DFT results

Cu atom inserted into amorphous Al$_2$SiO$_5$, charge state 0, averaged over the lowest-energy site in each cell; DFT-r2SCAN (remark: not checked against measurements; a learned potential made the glass); solution energy relative to bulk Cu 2.75 eV; solution energy relative to a free Cu atom -1.15 eV
cubic scandium trialuminide (#221), bound Ar–vacancy pair, with the vacancy on the Sc site,, 12 Al neighboring Ar, counting the cost of forming the Sc vacancy, chemical potentials from gas-phase Ar and elemental Sc; DFT-r2SCAN (remark: not checked against measurements); heat of solution without zero-point correction 6.53 eV; heat of solution with zero-point correction 6.57 eV
amorphous SiO$_2$ network, one NO molecule, most stable location in one simulation box, center-to-nearest-atom distance in undisturbed glass: 3.02 Å, shortest contact: N···O 2.86 Å; r2SCAN on r2SCAN+rVV10 geometries (remark: not checked against measurements; a learned potential made the glass; the search can miss sites where the gas takes an electron or reacts); E$_{sol}$ (vs. free gas, < 0 if bound) -0.12 eV
an extra Cu atom in amorphous Ta50C25N25, relaxed from the largest voids, mean over sites; DFT-r2SCAN (remark: not checked against measurements; a learned potential made the glass); solution energy relative to bulk Cu 0.71 eV
Al atom inserted into amorphous Si$_2$N$_2$O, charge state +3, E$_F$ at midgap, averaged over the lowest-energy site of each cell; r2SCAN+rVV10 on r2SCAN geometries (remark: not checked against measurements; a learned potential made the glass; the guest binds to a flaw of the glass in some cells); solution energy relative to bulk Al 2.42 eV; solution energy relative to a free Al atom -1.32 eV
orthorhombic titanium monosilicide (#62), bound F–vacancy pair, with the vacancy on the Ti site,, F coordinated by 3 Ti and 3 Si, vacancy formation energy included, F from HF releasing H$_2$, removed Ti referenced to elemental Ti; RPBE on rescaled r2SCAN geometries (remark: not checked against measurements); heat of solution without zero-point correction 4.31 eV; ΔE$_{sol}$ (with r2SCAN ZPE correction) 4.25 eV
amorphous SiOₓ (x = 1.5) containing one interstitial K atom, charge state +1, E$_F$ at midgap, averaged over the lowest-energy site of each cell; HSE06 on r2SCAN geometries (remark: not checked against measurements; the glass is a bond-switching model); solution energy relative to a free K atom -2.32 eV
Pd atom inserted into amorphous Ti$_{37}$Al$_{27}$C$_{36}$, atom relaxed after insertion at the largest voids, unweighted mean over sites; RPBE on r2SCAN geometries (remark: not checked against measurements; a learned potential made the glass); solution energy relative to bulk Pd -0.89 eV
Zn atom inserted into amorphous WN, atom relaxed after insertion at the largest voids, unweighted mean over sites; DFT-r2SCAN (remark: not checked against measurements; a learned potential made the glass; the glass settled further at some sites); solution energy relative to bulk Zn 1.00 eV
Ta atom inserted into amorphous Ta$_{50}$C$_{25}$N$_{25}$, atom relaxed after insertion at the largest voids, unweighted mean over sites; DFT-r2SCAN (remark: not checked against measurements; a learned potential made the glass; the glass settled further at some sites); solution energy relative to bulk Ta -0.23 eV
tetragonal copper dialuminide (#140), Mn-for-Al substitution (Mn$_\text{Al}$); optB86b-vdW on r2SCAN geometries (remark: not checked against measurements); solution energy of Mn relative to bulk Mn and bulk Al 0.67 eV
excess Bi atom dissolved in methylated organosilicate (SiCOH), one –CH3 per Si, charge state 0, averaged over the lowest-energy site in each cell; HSE06 on r2SCAN geometries (remark: not checked against measurements; the glass is a bond-switching model); solution energy relative to a free Bi atom 0.25 eV
cubic palladium (#225), H interstitial (H$_\text{i}$), lowest-energy site, H referenced to gas-phase H$_2$; r2SCAN+rVV10 on rescaled r2SCAN geometries (remark: run without spin, though r2SCAN would give the crystal moments); heat of solution without zero-point correction -0.12 eV; ΔE$_{sol}$ (with r2SCAN ZPE correction) -0.20 eV
RuAl (Pm-3m), Pd on Ru's site, rich limits set by the pure elements or spontaneous vacancies, ignoring other compounds; PBEsol on r2SCAN geometries (remark: not checked against measurements); heat of solution of bulk palladium at the Ru-rich limit -1.03 eV; heat of solution of bulk palladium at the Al-rich limit -2.28 eV
interstitial potassium impurity in amorphous hydrogenated silicon-rich nitride (SiN:H, 13% H), charge state +1, E$_F$ at midgap, averaged over the lowest-energy site of each cell; r2SCAN+rVV10 on r2SCAN geometries (remark: not checked against measurements; the glass is a bond-switching model); solution energy relative to bulk K -1.57 eV; solution energy relative to a free K atom -2.48 eV
amorphous sp²-BN, one N2 molecule, most stable location in one simulation box, center-to-nearest-atom distance in undisturbed glass: 2.74 Å, shortest contact: N···B 2.82 Å; r2SCAN+rVV10 (remark: not checked against measurements; the glass is a bond-switching model; for the intact gas, which may also react with the glass); E$_{sol}$ (vs. free gas, < 0 if bound) 0.04 eV; zero-point energy (ZPE) contribution to the energy of solution 0.04 eV